r2SCAN predicts that the (50-51)[1-210] symmetric tilt grain boundary in hcp Ru has a shortest Ru-Ru distance of 2.43 Å.